Calculated properties

| compound | space group | system | functional | remark | result |
|---|---|---|---|---|---|
| Nb4AlB | P4/mcc | (101) surface, 5.8 Å film | r2SCAN | - | near-Fermi-level density of states (DOS, window half-width ≈ 0.2 eV) 0.844 states/eV per atom |
| RhIr2Te6 | C2/m | (110) surface, 7.9 Å film | r2SCAN+D3(BJ) | - | electron work function 5.1 eV |
| copper chromium selenide (CuCr₅Se₈) | I4̄m2 | neutral Se monovacancy (next to 3 Cr and 1 Cu), 28-atom cell | PBEsol+DMFT | - | largest paramagnetic-state d-shell local moment at long times 4.031 Bohr magnetons; highest instantaneous on-site magnetic moment of the d electrons 4.165 Bohr magnetons |
| CoS | P-3m1 | Fe substituting for Co, 1 in 18 | PBEsol | - | near-Fermi-level density of states (DOS, window half-width ≈ 0.4 eV) 0.786 states/eV per atom |
| beryllium cadmium sulfide (BeCd₃S₄) | I4̄2m | Hg atom occupying a Cd lattice site (site 2 of 2), 1 in 12 | HSE06 | - | computed widest band gap in the vicinity of the Fermi level 2.553 eV; computed energy gap between occupied and unoccupied states 2.553 eV |
| Fe5Al8 | I-43m | Sn substituting for Fe (12-fold site), 1 in 10 | HSE06 | doubtful: it includes the strain energy of another functional's geometry | ΔE_sub 2.0 eV |
| luzonite Cu₃AsS₄ | - | Sn atom occupying a Cu lattice site (site 1 of 2), 1 in 12 | HSE06 | - | near-Fermi-level density of states (DOS, window half-width ≈ 0.4 eV) 0.272 states/eV per atom |
| Br4 I2 Rb2 Ti1(010) | C2/m | 3.7 Å film | HSE06 | - | computed lowest direct band-gap energy E_dir 2.520 eV |
| SbSeCl | P63mc | sheet, 2 layers | rVV10 | - | computed lowest direct band-gap energy E_dir 0.907 eV |
| lithium iridium fluoride (LiIrF₆) | R3̄ | Ca atom occupying a Li lattice site, 1 in 4 | LDA | - | near-Fermi-level density of states (DOS, window half-width ≈ 0.4 eV) 0.568 states/eV per atom; spin polarization near the Fermi level -70.49 %; total magnetization of the cell 6.852 Bohr magnetons; maximum site-projected spin moment 1.095 Bohr magnetons |
| Ac2 S2 Te1(112̄0) | P3̄m1 | 7.3 Å film | r2SCAN+D4 | - | computed VBM–CBM gap 1.9 eV |
| intermetallic RuFe₂Ga | F4̄3m | neutral antisite Ru on the Fe sublattice (next to 4 Fe and 4 Ru), 32-atom cell | r2SCAN | - | average outward displacement of the defect's nearest neighbors 0.034 Å; displacement d_max of the most displaced host atom 0.038 Å |
| Ba2AuCuAs2 | P-6m2 | - | HSE06 | - | computed VBM–CBM gap 0.0 eV |
| In2 P1 Sb1(010) | Cm | 10.9 Å film | vdW-DF3-opt1 | - | EA 4.2 eV |
| Nb2Pt3 | Immm | (001) surface, 7.1 Å film | PET-MAD-S 1.6 (machine-learned potential) | - | surface energy per unit area 2.3 J/m² |
| intermetallic Ta₂NbWCo₈ | P3m1 | neutral Co monovacancy (site 1 of 4), 36-atom cell, from the pure elements | r2SCAN | - | formation energy 2.2 eV |